Calculated properties

Crystal & Space group & Case & Method & m_e* [m0] \\
\hline
trigonal ZnBe₅Hg₃Cd₃S₁₂ & No. 157 & (0001)-plane biaxial strain: -4.5% & GLLB-SC & 0.21 \\